Simulation summary

silanol-terminated SiO2(101) in the α-cristobalite structure, α_OH = 4.9 OH/nm² (single silanols only), reaction O-Fe(iPr-amd)* + H2O + H2O → O-Fe(OH)* + HiPr-amd + H2O (co-reactant's ligand exchange; following O-H* + Fe(iPr-amd)2 → O-Fe(iPr-amd)* + HiPr-amd; the grafted Fe is bonded to one O and one OH of the surface; iPr-amd = N,N'-diisopropylacetamidinato), 1.63 nm² surface cell
functional: ωB97M-V//r2SCAN+rVV10
remark: not checked against measurements
co-adsorption energy of both molecules before reaction (negative if bound): -1.35 eV
reaction energy (from the separated reactants to the separated products): 0.81 eV
reaction energy (from the separated reactants to the separated products, at the best site found): 0.44 eV
reaction energy (from the separated reactants to the adsorbed products, before desorption): -1.38 eV
desorption energy of both gaseous products: 2.19 eV

hydrogen-terminated silicon (111) with one hydrogen atom on every surface atom, band of the Hf-N stretch of N bonded to two C and Hf (mixed with the rock of CH3 bonded to C; 2 modes per cell) at the reacting site after the step Si-H* + Hf(NEtMe)4 → Si-Hf(NEtMe)3* + HNEtMe, cell area 1.2 nm²
functional: r2SCAN+rVV10
remark: not checked against measurements; the product may have lower forms
infrared intensity (per cell, field normal to the surface): 0.0 km/mol

bare hexagonal La2O3(0001), etch step SOCl2(g) → Cl (on 2 La) + SOCl (on 1 La and 1 O), with the surface's La-O formed (SOCl2 breaking its S-Cl bond), 1.20 nm² surface cell
functional: r2SCAN+rVV10
remark: the adsorbed state is a chemically bound adduct; the path starts from an adduct
zero-point correction to the adsorption energy before reaction: 0.03 eV

ZnTe (F-43m), Al on Zn's site next to N on Te's site, charge 0, C3v symmetry, local vibrational mode: the 3rd highest of 4 found about its light atoms
functional: PBEsol at r2SCAN's lattice
remark: further local modes may be missing
harmonic wavenumber (64-site cell, one k-point): 288 cm-1

amorphous indium gallium zinc oxide with an atomic ratio of In:Ga:Zn = 1:2:1, Ga atom (bonded to 4 O; 3.07 Å from the defect) at interstitial H (charge -1; as H on metal; nearest metals Zn at 1.6 Å, Ga at 1.9 Å, Ga at 3.0 Å, Ga at 3.1 Å and Ga at 3.2 Å)
functional: r²SCAN
remark: not checked against measurements; a learned potential made the glass; usually not the lowest form at this charge; without the cell's charged background, about 0.2 eV higher per unit of positive charge; with the core hole its sign may differ
initial-state Ga 1s binding-energy shift (relative to its element's mean in the defect-free film): -0.04 eV
initial-state Ga 1s binding-energy shift (relative to the same atom without the defect): -0.03 eV

argutite (germanium oxide), pair made of a N-for-O substitution and a N-for-O substitution (N_O–N_O), charge +2, C1 symmetry, local vibrational mode: the only one found about its light atoms, mainly a stretch of N-N
functional: HSE06 at r2SCAN's lattice
remark: its lab check passed, but had no case like this
harmonic wavenumber: 1713 cm-1

gaseous Zn(OH), name: hydroxozinc
functional: G0W0@ωB97X-D3(BJ)//ωB97X-D3(BJ)
remark: not checked against measurements
binding energy of occupied level 1 (counted from the highest, with levels of like energy grouped): 8.6 eV
binding energy of occupied level 2 (counted from the highest, with levels of like energy grouped): 10.8 eV
binding energy of occupied level 3 (counted from the highest, with levels of like energy grouped): 11.2 eV
binding energy of occupied level 4 (counted from the highest, with levels of like energy grouped): 11.9 eV
binding energy of occupied level 5 (counted from the highest, with levels of like energy grouped): 15.0 eV
binding energy of occupied level 6 (counted from the highest, with levels of like energy grouped): 17.6 eV

hafnon (hafnium orthosilicate), pair made of a Si antisite on the Hf site and a Ti-for-Hf substitution (Si_Hf–Ti_Hf), most stable geometry for each charge state
functional: HSE
remark: not checked against measurements
transition level above valence band (0/-1): 3.62 eV
pressure coefficient of the transition level's height above the valence band (0/-1): 33 meV/GPa
pressure coefficient of the transition level's depth below the conduction band (0/-1): -9 meV/GPa

germanium, pair made of S on a lattice site and Si on a lattice site (S_Ge–Si_Ge), at the measured lattice, charge +1, spin 1/2, about Cs symmetry, nucleus: Ge with 4 Ge at 2.44 to 2.45 Å, 6.09 Å from the atom with the most spin, mean of 2 alike
functional: r2SCAN on HSE06 geometries
net spin on the atom (in its Voronoi cell): 0.023 electrons

bare Pt(111), ordered monolayer of the phosphonic acid C18H39O3P (R-PO(OH)2 → RPO3* + H2, R = octadecyl), 3.75 molecules per nm², 1 per cell
functional: rev-vdW-DF2
remark: this kind of calculation missed its lab check
monolayer thickness (from the uncoated surface's top atom to the molecules', not counting H): 18.6 Å

amorphous InGaZnO4, In atom (with a share of the trapped electrons; neighbours O at 2.13, 2.20, 2.24, 2.25 and 2.36 Å; nearest metal Ga at 2.97 Å; 2.1 Å from the defect) at an O vacancy with one H 2.4 Å away (charge -1; as H on metal; the missing O was bonded to 3 In and 1 Ga; the metals nearest to the vacant site are Ga at 1.4 Å, In at 1.9 Å, In at 2.1 Å, In at 2.5 Å and Ga at 3.4 Å)
functional: r2SCAN ΔSCF
remark: not checked against measurements; a learned potential made the glass; it may ionize in a larger cell; metals trap two of the electrons, and in HSE06 such forms are almost never as stable as charge +1; without the cell's charged background, about 0.2 eV higher per unit of positive charge
core-level In 3d binding-energy shift (relative to its element's mean in the defect-free film): -0.49 eV

oxygen vacancy (V_O) close to the interface between amorphous Y2O3 and amorphous SiO2, layer: amorphous Y2O3, distance from interface 1: 0.7 Å, bonded atoms: 1 Si + 3 Y
functional: TASK
remark: one site in one model; a nearby site is lower; a lower state of another sort isn't counted; a lower structure may be missing; the same calculation in HSE06 missed its lab check
transition level above valence band of amorphous Y2O3 (+2/+1): 2.14 eV

Mo(110)–monoclinic HfO2(010)–Mo(110) junction with O added at an areal density of 5.6 nm⁻², O atom (bonded to 1 Hf at 1.97 Å and 2 Mo at 1.98 to 2.08 Å; 3.0 Å from the defect's centre; 1.3 Å outside the electrode's outer plane) at interstitial O (3.8 Å into the monoclinic HfO2(010) from the electrode's outer plane) in a stack
functional: r2SCAN ΔSCF
remark: atoms' shifts narrowly missed their lab check; one small model of the interface; includes a wider rearrangement of the stack; atoms move off their sites; the oxide's binding energies are probably too high
core-level O 1s binding energy (from the Fermi level, calibrated to one measured line): 530.43 eV

OH adsorbed on Si-terminated IrSi(011) (axes b < a < c) precovered with 5.1 OH per nm², surface cell area 1.57 nm²
functional: rev-vdW-DF2
remark: the layer rearranges into a higher form than its reference, and a lower one may exist
shortest bond from adsorbate O to surface Si: 1.65 Å
O-H bond length within the adsorbate: 0.99 Å

shorted Hf0.5Zr0.5O2-based FeCAP (Pca21 phase, (111) orientation) with Ir(111) electrodes, 6 cation planes thick, ordered alloy, fcc Ir strained to fit the film, abrupt single-domain model, polarization counted from cubic fluorite, polarized from bottom to top, with one O vacancy just under cation plane 3 from the bottom (by its place in the cubic fluorite), on a site that is fourfold in the bulk, one per 45 Å², neutral cell, planes counted from the interface that the polarization points away from
functional: r2SCAN+rVV10
remark: not checked against measurements
out-of-plane polar cation-anion offset in cation plane 1: -0.10 Å
out-of-plane polar cation-anion offset in cation plane 2: -0.07 Å
out-of-plane polar cation-anion offset in cation plane 3: 0.21 Å
out-of-plane polar cation-anion offset in cation plane 4: 0.22 Å
out-of-plane polar cation-anion offset in cation plane 5: 0.23 Å
out-of-plane polar cation-anion offset in cation plane 6: 0.30 Å

3C-SiC (space group F-43m) doped with 1.5×10²¹ cm⁻³ Zn occupying 3.12% of the Si sites, periodic neutral impurities, r2SCAN lattice of the undoped host, spin-orbit coupling neglected
functional: HSE06 on r2SCAN geometries
remark: not checked against measurements; its carriers are neither clearly free nor bound
shift of the conduction band edge on doping (aligned at the host's cores): 0.150 eV
spectral weight kept by the conduction band edge: 96 %
share of the conduction band edge on Zn: 2.2 %
spin splitting of the conduction band edge (minority minus majority): 0.012 eV

amorphous Al3O3N, reaction Al-N + HCl → Al-Cl + H-N of one molecule with one Al-N bond, at one 1.87 Å bond picked for a low transition state, with the attacked Al bonded to 2 O and 2 N, and the leaving N to 4 Al at angles of 82°, 110° and 156° to the bond
functional: PBE0-D3(BJ) on r2SCAN+rVV10 geometries
remark: a learned potential made the glass
computed gap of the cell at Γ (before the molecule comes): 5.35 eV

Co(iPr-dad)2 adsorbed on Co/Si-terminated CoSi(100) precovered with 10.2 H per nm², 1.56 nm² cell, iPr-dad: 1,4-diisopropyl-1,4-diazabutadiene
functional: rev-vdW-DF2
remark: this method missed its lab check on clean surfaces; it binds differently on the clean surface
change in adsorption energy from the clean surface (positive if weaker): 0.86 eV

reaction Zr(Cp)* + H* → Zr* + CpH* on Al-terminated D023-ZrAl3(110)
functional: harmonic transition-state theory on optB88-vdW//rev-vdW-DF2
remark: the same calculation in rev-vdW-DF2 missed its lab check on barriers; a lower minimum lies just before the saddle; only an estimate, as no saddle converged
log10 of the forward rate constant in s⁻¹ (200 °C, per site at unit coverages): -24.8
log10 of the forward rate constant in s⁻¹ (300 °C, per site at unit coverages): -18.2
log10 of the forward rate constant in s⁻¹ (400 °C, per site at unit coverages): -13.5

outward P diffusion at CoSi2(111) (Si-terminated), P areal density 2.0 nm⁻², from the energetically preferred site 2.58–5.16 Å below the surface to that in the top 2.58 Å
functional: rev-vdW-DF2
remark: not checked against measurements; the thin clean slab is slightly more stable with its upper planes slid; metastable, as a structure with a displaced host atom lies over 1 eV lower; a whole plane shifted sideways, so it may depend on the slab's size; the saddle leads to a state with a displaced host atom; not the effective barrier, as the route passes a lower minimum that would trap the atom
energy of the saddle point relative to the starting site (without zero-point energy): 0.54 eV

amorphous InZnO_x (In/Zn = 1/2), O atom (bonded to 1 In and 3 Zn; 3.82 Å from the defect) at interstitial H (charge -1; as H on metal; nearest metals Zn at 1.8 Å, In at 2.0 Å, Zn at 2.8 Å, Zn at 3.0 Å and In at 3.0 Å)
functional: r²SCAN
remark: not checked against measurements; a learned potential made the glass; usually not the lowest form at this charge; without the cell's charged background, about 0.2 eV higher per unit of positive charge; with the core hole its sign may differ
initial-state O 1s binding-energy shift (relative to its element's mean in the defect-free film): -0.63 eV
initial-state O 1s binding-energy shift (relative to the same atom without the defect): -0.16 eV

Si2N2O (Cmc21), Ni on Si's site, charge -1, spin 3/2, about C1 symmetry, nucleus: O with 2 Si at 1.62 to 1.63 Å, 4.33 Å from the atom with the most spin
functional: PBEsol on HSE06 geometries
isotropic ¹⁷O hyperfine coupling a: -0.80 MHz
axial ¹⁷O hyperfine coupling b (A∥ = a + 2b): -0.58 MHz
quadrupole coupling eQVzz/h of ¹⁷O: -4.85 MHz
net spin on the atom (in its Voronoi cell): 0.011 electrons

hydroxylated (001) face of anatase-phase TiO2 bearing 4.7 terminal OH groups per square nanometer, C atom (in C3H8O2Ti; bonded to H, O and 2 C) of the adsorbed product of the step (O)2Ti(OiPr)2* + H2O → (O)2Ti(OH)(OiPr)* + iPrOH (earlier: Ti(OiPr)4 binds at O-H and loses OiPr as iPrOH, then the grafted group loses OiPr as iPrOH to another O-H), 0.78 nm⁻² coverage
functional: r2SCAN on r2SCAN+rVV10 geometries
remark: the real surface's full reconstruction is left out; the product may have lower forms
Bader charge of C (ground state): 0.50 e
Bader charge of C (with the core hole, counting its charge): -0.53 e
adsorbate's gain of Bader electrons with the core hole (which overstates the charge transfer): 0.17

cubic boron monophosphide (F-43m), Mn_B substitutional defect at a 30° Shockley partial with P core, Burgers vector 1/6⟨112⟩, line along ⟨110⟩, glide plane (111), core structure: glide set, with its core atoms paired along the line, one defect per 12.8 Å of line
functional: dielectric-dependent r2SCAN hybrid on r2SCAN geometries
remark: the same calculation in r2SCAN missed its lab check in Si
binding energy to the dislocation (positive if they attract, Fermi level at mid-gap, charge 0 at the core and -1 in the bulk): 1.85 eV